Calculated properties

A Zn atom (with a share of the trapped electrons; neighbours O at 1.94 and 2.01 Å; nearest metal Zn at 2.50 Å; 3.21 Å from the defect) at an O vacancy holding one H (charge -1; as H on metal; the missing O was bonded to 1 Ga and 2 Zn; nearest metals Ga at 1.8 Å, Zn at 2.0 Å, Zn at 2.6 Å, Zn at 3.2 Å and Zn at 3.7 Å) in amorphous 1:1:2 indium-gallium-zinc oxide was studied in HSE06 on r2SCAN geometries (remark: such values missed their lab check; a learned potential made the glass; it may ionize in a larger cell; metals trap two of the electrons, and in HSE06 such forms are almost never as stable as charge +1; includes a lasting rearrangement of the glass), where its quadrupole coupling C_Q of ⁶⁷Zn equals 38.3 MHz and its field-gradient asymmetry η equals 0.52. Within ωB97M-V/SMD//B3LYP-D4, the aqueous cleavage of the Si-N bond of Si(SiH3)(NH2)2-NHSiH3 (a cluster model of silicon-rich nitride) by HF (3 further explicit waters, etchant at 1 mol/L, associative path) (remark: this method missed its lab check) is found to have an electronic energy of the reactant complex relative to the separated reactants of -51.6 kJ/mol, an electronic energy of the first transition state relative to the separated reactants (Si-F forms) of -58.5 kJ/mol, an electronic energy of the first intermediate relative to the separated reactants (adduct) of -117.2 kJ/mol, an electronic energy of the second transition state relative to the separated reactants (2 H transfers) of -63.8 kJ/mol, an electronic energy of the second intermediate relative to the separated reactants (adduct) of -70.6 kJ/mol and an electronic energy of the third transition state relative to the separated reactants (Si-O forms) of -51.1 kJ/mol. Within transition-state theory on r2SCAN+rVV10, WCl5 adsorbed on a full inhibitor layer of (dimethylamino)trimethylsilane (bound by SiMe3(NMe2) + H* → SiC3H9* + C2H7N; 2.8 per nm²), less one molecule per cell, on a-SiO$_{2}$ with a surface OH coverage of 4.1 per nm² (1.45 nm² supercell) (remark: not checked against measurements; one patch of a glass that a learned potential made; the slab has a lower form; with estimated vibrations) is found to have a Arrhenius activation energy of molecular desorption (400 °C) of 0.79 eV, a log10 of the prefactor of molecular desorption in s⁻¹ (400 °C) of 17.3, a log10 of the rate constant of molecular desorption in s⁻¹ (250 °C) of 9.6, a log10 of the rate constant of molecular desorption in s⁻¹ (400 °C) of 11.4 and a log10 of the rate constant of molecular desorption in s⁻¹ (550 °C) of 12.4. Within RPBE//rev-vdW-DF2, the reaction Al(N(CH3)2)2Cl* → Al(N(CH3)2)2* + Cl* on Al/Co-terminated CoAl(110) (remark: the barrier may be far too high, as the path may not begin at the reactant's lowest pose) is found to have an activation barrier from the adsorbed reactant of 0.29 eV and an energy of the transition state relative to the gas-phase reactant of -0.69 eV. Within r2SCAN meta-GGA, an In atom (bonded to 4 O and 1 H; to 5 O without the defect; 1.77 Å from the defect) at an O vacancy holding one H (charge -1; as H on metal; the missing O was bonded to 3 In; nearest metals In at 1.8 Å, In at 1.9 Å, In at 2.1 Å, Ga at 3.5 Å and In at 3.7 Å) in amorphous In-Ga-Zn oxide (In:Ga:Zn = 3:1:1) (remark: not checked against measurements; a learned potential made the glass; it may ionize in a larger cell; metals trap two of the electrons, and in HSE06 such forms are almost never as stable as charge +1; without the cell's charged background, about 0.2 eV higher per unit of positive charge; with the core hole its sign may differ) is found to have an initial-state In 1s binding-energy shift (relative to its element's mean in the defect-free film) of 0.36 eV and an initial-state In 1s binding-energy shift (relative to the same atom without the defect) of 0.29 eV. a free-standing (001) slab of monoclinic (P21/c) Hf$_{0.5}$Zr$_{0.5}$O$_{2}$ with 6 cation layers (Hf/Zr in alternate layers, double-sided adsorption, 2 HCl per side, cell area 27 Å²) was studied in r2SCAN+rVV10 (remark: not checked against measurements), where its surface stress along the cell's 5.11 Å edge (positive if tensile) equals -3.96 N/m, its surface stress perpendicular to the cell's 5.11 Å edge (positive if tensile) equals -1.79 N/m and its magnitude of the shear surface stress along the cell's 5.11 Å edge equals 1.09 N/m. amorphous indium-gallium-zinc oxide with a cation ratio of In:Ga:Zn = 1:2:1 was studied in HSE06 hybrid DFT (remark: a learned potential made the glass; not checked against measurements), where its mean electron effective mass equals 0.276 m_e. WOI(ads) → WI(ads) + O(ads) on the W(110) surface was studied in rev-vdW-DF2 (remark: this method missed its lab check), where its activation barrier from the adsorbed reactant equals 0.81 eV. wz-GaN:Ca,Ta with 33.3% Ca and 16.7% Ta as percentages of all cation sites (fully relaxed, single Ga$_{24}$Ca$_{16}$Ta$_{8}$N$_{48}$ SQS, single domain) was studied in r2SCAN+rVV10 (remark: not checked against measurements; functionals disagree widely), where its piezoelectric constant e33 equals 1.36 C/m². Within r2SCAN-D4//ωB97X-D3(BJ), the gas-phase dissociation RhCp(OH2) → Rh(OH2) + Cp (remark: not checked against measurements; a ground state's spin is unsure) is found to have a bond dissociation energy at 0 K of 3.55 eV. Within HSE06+rVV10 on r2SCAN+rVV10 geometries, one Y atom on free-standing graphene with a single C vacancy (remark: the same calculation in r2SCAN+rVV10 missed its lab check) is found to have a binding energy (at its deepest site, against the free atom, positive if bound) of 6.51 eV, an energy relative to the free atom (at the transition state for passing through) of -0.90 eV, an energy relative to an adatom on the pristine sheet (at its deepest site) of -4.82 eV and an energy relative to an adatom on the pristine sheet (at the transition state for passing through) of 0.79 eV. Within r2SCAN+rVV10, the band of the C-C stretch of CH3 bonded to C (mixed with the rock of CH3 bonded to C; one mode per cell) at the reacting site after the step AsH2C(CH3)3(g) → AsHC(CH3)3* + H* (at two bonded surface atoms (bare Al and bare As)) on clean AlAs(110) (cell area 1.4 nm²) (remark: the product may have lower forms) is found to have a harmonic wavenumber of 822 cm-1 and a harmonic wavenumber with D in place of H of 713 cm-1. An N atom (bonded to 2 C and Ta; one of 3 alike) of intact adsorbed Ta(NMe2)5 on clean amorphous InGaZnO$_{4}$ surface (θ = 0.86 nm⁻²) was studied in r2SCAN ΔSCF on r2SCAN+rVV10 geometries (remark: its lab check passed, but had no case like this; one small patch, and a learned potential made the glass; partly dissociated, with a bond stretched by over 18%; at best metastable, as a reacted form is lower; a bond of the surface opens), where its core-level N 1s binding energy (from the vacuum level of the adsorbate-free surface, calibrated to one measured line) equals 403.49 eV. gaseous InCl2(NiPr2) (name: dichloro(diisopropylamido)indium) was studied in ωB97X-D3(BJ), where its In-Cl distance (center to ligand) equals 2.309 Å, its In-N distance equals 1.988 Å, its Cl-In-Cl angle equals 110 degrees, its smallest Cl-In-N angle equals 122 degrees and its largest Cl-In-N angle equals 129 degrees. the (11-27)[1-100] symmetric tilt grain boundary in hcp Ru was studied in DFT (PBEsol) (remark: not checked against measurements), where its work of separation equals 4.91 J/m². a substrate-free ZrO$_{2}$ film 3 cation layers thick, cut parallel to the (210) plane of the antipolar Pbca crystal (indexed with a = 10.1 Å, b = 5.3 Å, c = 5.1 Å, no adsorbates) was studied in one-shot HSE06 on r2SCAN+rVV10 orbitals and geometries (remark: not checked against measurements; it may have no barrier to the lower form; only metastable), where its surface energy (mean of both faces) equals 1.69 J/m2 and its energy relative to the bulk monoclinic (P21/c) phase equals 1354.9 meV per cation.